Computed values

Q: What does PBEsol on rescaled r2SCAN geometries give for cleavage through a sheet of Si on Al sites in the (111) plane of Al [Fm-3m] (3.63 Si per nm² or 1 per 4 primitive cells of the plane, neutral cell, cut between atomic planes 2.30 Å apart) (remark: not checked against measurements)?
A: The change in rigid work of separation per Si atom relative to the pure crystal is -0.05 eV, the maximum traction under rigid separation (estimated at the r2SCAN peak-traction opening) is 12.1 GPa and the relative change in maximum cleavage stress with respect to the pristine crystal, estimated at the separation where the r²SCAN traction peaks is -0.1 %.

Q: What does r2SCAN+rVV10//rev-vdW-DF2 give for the reaction O2* → 2 O* on Ru(0001) precovered with 2.5 acac per nm² (1.59 nm² cell, acac: acetylacetonate) (remark: the same calculation in rev-vdW-DF2 missed its lab check on clean surfaces' barriers; the barrier may be far too high, as the top wasn't joined to the reactant; no saddle, as the path falls straight to the products)?
A: The energy at the proposed path's maximum minus that of the non-interacting adsorbed products is 3.77 eV.

Q: What does PBEsol give for zinc blende ZnO with Sc on 4.17% of the cation sites and compensating vacancies on 2.08% of the cation sites (stress-free, one quasi-random Zn45Sc2O48 cell) (remark: not checked against measurements)?
A: The ΔE relative to wurtzite is 16.1 meV per formula unit.

Task: estimate the harmonic transition-state theory on r2SCAN+rVV10//rev-vdW-DF2 result for the reaction SiI* → I* + Si* on Si-terminated C54-TiSi2(111) (remark: the same calculation in rev-vdW-DF2 missed its lab check on barriers; the surface itself rearranges; the saddle is mainly another motion than the bond's breaking).
Answer: log10 of the reverse rate constant in s⁻¹ at 300 °C, per site at unit coverages 7.1